Simulation summary

Crystal & Space group & Case & Method & Remark & Result \\
\hline
SiC & P63mc & Hf on Si's site at the stacking fault (4,1) on (0001), 4H polytype, Zhdanov numbers counted towards the Si face, charge 0, relative to its cubic site in the bulk & HSE06 on r2SCAN geometries (VASP) & not checked against measurements & site energy at 0.3 Å from the fault center toward the cation face (cubic stacking) 0.204 eV; E$_{site}$ (cubic stacking, 2.2 Å from the fault midplane toward the anion face) 0.214 eV; E$_{site}$ (cubic stacking, 4.7 Å from the fault midplane toward the anion face) 0.010 eV \\
GaAs & F$\bar{4}$3m, cubic & N substituting for As at the (110) antiphase boundary, after lateral translation from the ideal structure, q = 0, ΔE = E(defect at fault) − E(defect in bulk) & r2SCAN (VASP) & not checked against measurements; the reference site may not be converged & E$_{seg}$ (1.1 Å from the fault midplane, coordinated by 1 As + 3 Ga) 0.384 eV; relative energy of the site adjacent to 4 gallium atoms at a distance of 3.0 Å from the middle of the fault -0.190 eV; relative energy of the site adjacent to 4 gallium atoms at a distance of 5.0 Å from the middle of the fault -0.004 eV; relative energy of the site adjacent to 4 gallium atoms at a distance of 7.0 Å from the middle of the fault -0.083 eV \\
Ge & P63/mmc & Se on Ge's site at the I3 (T2) stacking fault on (0001), charge 0, relative to its site in the bulk & r2SCAN (VASP) & not checked against measurements & segregation energy in a hexagonally stacked layer 1.2 Å from the fault centre 0.119 eV; site energy at 2.1 Å from the fault center (cubic stacking) 0.052 eV; site energy at 4.5 Å from the fault center (cubic stacking) 0.079 eV; segregation energy in a hexagonally stacked layer 5.3 Å from the fault centre 0.152 eV; segregation energy in a hexagonally stacked layer 11.1 Å from the fault centre 0.000 eV \\
Si & Fd$\bar{3}$m, cubic & interstitial silver atom at an extrinsic-type stacking fault lying in the (111) plane, charge q = +1, vs. its ground-state bulk site & PBEsol on rescaled r2SCAN geometries (VASP) & not checked against measurements & relative energy of the site adjacent to 4 silicon atoms at a distance of 0.4 Å from the middle of the fault -0.037 eV; relative energy of the site adjacent to 6 silicon atoms at a distance of 3.1 Å from the middle of the fault -0.196 eV \\
GaP & F$\bar{4}$3m, cubic & Zr replacing Ga at the coherent twin interface with (111) twin plane, rotation-type twin, net charge +1, vs. the equivalent bulk site on whichever side of the polar fault is lower in energy & PBEsol on rescaled r2SCAN geometries (VASP) & not checked against measurements; uncertain by about 0.005 eV from the potential step across the fault & site energy E$_{site}$ in hexagonal (ABA) stacking at a distance of 1.2 Å from the central plane of the fault in the anion-face direction -0.071 eV; site energy at 2.0 Å from the fault center toward the cation face (cubic stacking) -0.077 eV \\